formula	method	remark	standard deviation over sites of the Fermi level, counted upwards from the conduction band minimum, at which the ion takes two electrons and parts into a neutral O vacancy and a distant ion (charge +1) [eV]
F dopant at the O site of amorphous In-Ga-O with cation ratio In:Ga = 2:1	HISS	a learned potential made the glass; not checked against measurements; the sites that gave a value needn't be typical; some of the neutral vacancies are shallow in r2SCAN, and may ionise in a larger cell	0.21